Computed values

We ran HSE on Cs2PdTeS (Imm2, No. 44) and found that its calculated smallest direct band-gap energy Eg,dir is 2.38 eV, its calculated Eg (with SOC) is 1.72 eV and its calculated smallest same-k valence-to-conduction gap with SOC is 2.16 eV.